Computed values

When Ac9Sb4As2N3 (space group Pnma) is calculated with HSE06, the computed bandgap is 0.71 eV.
We ran r²SCAN on B8 Hf1 In6 Ni1 O24 (space group R-3) and found that its volume per atom is 10.3 Å^3/atom.
We ran HSE06 on Cs1 O4 Os1 (space group Pbcn) and found that its computed smallest direct gap is 1.90 eV.
We ran r2SCAN+rVV10 on Au1 Ba1 C4 (space group P6/mmm) and found that its shear modulus G is 55 GPa and its Young's modulus of elasticity is 140 GPa.